DFT results

When a neutral Sb-on-Al antisite defect in trigonal In2AlSbAs2 in P3m1 (24-atom cell) is calculated with PBEsol, the calculated energy separation between the highest filled and lowest empty states is 0.000 eV.
We ran PET-OMat-S (machine-learned potential) on AgHgAsS3 in Cc and found that its heat of formation is -0.12 eV atom⁻¹.